{"compound": "pristine Al(111) slab", "system": "band of the antisymmetric deformation of CH3 bonded to Si (6 modes per cell) at the reacting site after the step SiMe3(NMe2) → SiMe3* + NMe2*, cell covering 1.1 square nanometres", "method": "rev-vdW-DF2", "remark": "not checked against measurements; the product may have lower forms", "infrared band strength per cell for out-of-plane polarisation [km/mol]": 2.3}
{"compound": "otherwise H-saturated Si(110) surface", "system": "band of the bend of GeH bonded to Ge and two Si (mixed with the wag of AsH2 bonded to Ge; 2 modes per cell) at the reacting site after the step AsH3(g) → AsH2* + H* (at two bonded surface atoms (bare Ge and bare Ge)), cell covering 1.3 square nanometres", "method": "rev-vdW-DF2", "remark": "not checked against measurements; the product may have lower forms", "infrared band strength per cell for out-of-plane polarisation [km/mol]": 5.1}
{"compound": "low-cristobalite SiO2(101) (single-silanol coverage: 4.9 nm⁻²)", "system": "band of the antisymmetric N-C stretch of CH3 bonded to N (3 modes per cell) at the reacting site after the step La-O-H* + Hf(NMe2)4 → La-O-Hf(NMe2)3* + HNMe2 (earlier: LaCp3 binds at O-H and loses Cp as CpH, then H2O replaces the grafted group's Cp with OH, releasing CpH (twice)), cell covering 1.6 square nanometres", "method": "r2SCAN+rVV10", "remark": "not checked against measurements; other bonds also changed, which the equation doesn't show; the product may have lower forms", "infrared band strength per cell for out-of-plane polarisation [km/mol]": 34}
{"compound": "AlN(10-10) fully covered with Al–OH and N–H groups (one adsorbate per top-layer Al or N)", "system": "band of the Hf-Cl stretch of Cl bonded to Hf (2 modes per cell) at the reacting site after the step O-H* + HfCl4 → O-HfCl3* + HCl, cell covering 0.9 square nanometres", "method": "HSE06-D3(BJ)", "remark": "not checked against measurements; this method's intensities are noisy here, and weak ones by twofold or more; the product may have lower forms; less sure, as it couples to atoms that were held", "infrared band strength per cell for out-of-plane polarisation [km/mol]": 31}
{"compound": "(0001)-oriented β-Si3N4 with 6.0 NH2 and 6.0 NH surface species per nm²", "system": "band of the twist of NH2 bonded to Hf and Si (the lower in wavenumber of 2 such; one mode per cell) at the reacting site after the step N-HfCl(NH2)2* + NH3 → N-Hf(NH2)3* + HCl (earlier: HfCl4 binds at N-H and loses Cl as HCl, then NH3 replaces the grafted group's Cl with NH2, releasing HCl (twice)), cell covering 1.5 square nanometres", "method": "rev-vdW-DF2", "remark": "not checked against measurements; the product may have lower forms", "infrared band strength per cell for out-of-plane polarisation [km/mol]": 2.7}
{"compound": "Ir(111) with fcc-site O at one-quarter-monolayer coverage in a (2×2) arrangement", "system": "band of the C-C stretch of CH bonded to two C and Ru (mixed with the bend of CH bonded to two C and Ru; the higher in wavenumber of 2 such; 4 modes per cell) at the reacting site after the step RuCp2 → C10H9Ru* + H* (RuCp2 dissociates at a C-H bond of a ring), cell covering 1.0 square nanometres", "method": "PBEsol", "remark": "not checked against measurements; the product may have lower forms", "infrared band strength per cell for out-of-plane polarisation [km/mol]": 2.3}
{"compound": "Ge (001) (2×1 phase, H-capped elsewhere)", "system": "band of the umbrella of GeH3 bonded to Ge (one mode per cell) at the reacting site before the step GeH3* → GeH* + H2(g) (at the two atoms of one dimer (Ge-GeH3 and Ge-H)), cell covering 2.6 square nanometres", "method": "rev-vdW-DF2", "remark": "not checked against measurements", "infrared band strength per cell for out-of-plane polarisation [km/mol]": 110}
{"compound": "amorphous InGaZnO4 with 6.9 OH per nm²", "system": "band of the Si-O stretch of O bonded to Ga and Si (mixed with the Ga-O stretch of O bonded to Ga and Si; 2 modes per cell) at the reacting site after the step O-H* + O-SiMe2(NMe2)* → (O)2SiMe2* + HNMe2 (earlier: SiMe2(NMe2)2 binds at O-H and loses NMe2 as HNMe2), 1.2 nm² cell", "method": "PBEsol", "remark": "not checked against measurements; one small patch, and a learned potential made the glass; the product may have lower forms", "infrared band strength per cell for out-of-plane polarisation [km/mol]": 140}
{"compound": "(0001)-oriented α-Al2O3 with a hydroxylated surface (15.3 bridging OH sites/nm²)", "system": "band of the antisymmetric C-H stretch of CH3 bonded to C (2 modes per cell) at the reacting site after the step O-H* + Ru(EtCp)2 → O-Ru(EtCp)* + EtCpH, cell covering 1.4 square nanometres", "method": "rev-vdW-DF2", "remark": "not checked against measurements; the product may have lower forms", "infrared band strength per cell for out-of-plane polarisation [km/mol]": 11}
{"compound": "pristine Mo(110) slab", "system": "band of the antisymmetric deformation of CH3 bonded to Si (2 modes per cell) at the reacting site after the step SiMe3(NMe2) → SiMe3* + NMe2*, cell covering 1.1 square nanometres", "method": "PBEsol", "remark": "not checked against measurements; the product may have lower forms", "infrared band strength per cell for out-of-plane polarisation [km/mol]": 0.4}
{"compound": "bare (-111) surface of monoclinic HfO2", "system": "band of the Hf-O stretch of O bonded to Hf and Mo (mixed with the Mo-O stretch of O bonded to three Hf and Mo; Hf-O stretch of O bonded to two Hf and Mo; one mode per cell) at the reacting site after the step MoO2Cl2 → MoO2Cl* + Cl*, cell covering 1.3 square nanometres", "method": "PBEsol", "remark": "not checked against measurements; the product may have lower forms", "infrared band strength per cell for out-of-plane polarisation [km/mol]": 25}
{"compound": "(0001)-oriented hexagonal La2O3 with a hydroxylated surface (OH coverage: 10.0 nm⁻²)", "system": "band of the O-H stretch of weakly hydrogen-bonded OH bonded to three La (one mode per cell) at the reacting site after the step O-H* + SiMe3(NMe2) → O-SiMe3* + HNMe2, cell covering 1.2 square nanometres", "method": "rev-vdW-DF2", "remark": "not checked against measurements; one of several forms of this termination; the product may have lower forms", "infrared band strength per cell for out-of-plane polarisation [km/mol]": 28}
{"compound": "bare Ru(0001)", "system": "band of the skeletal bend at W bonded to five F and three Ru (mixed with the Ru-F stretch of F bonded to Ru and W; the lower in wavenumber of 2 such; one mode per cell) at the reacting site before the step WF5* → WF4* + F* (earlier: WF6 dissociates at its bond to F), 1.0 nm² cell", "method": "PBEsol", "remark": "not checked against measurements", "infrared band strength per cell for out-of-plane polarisation [km/mol]": 10}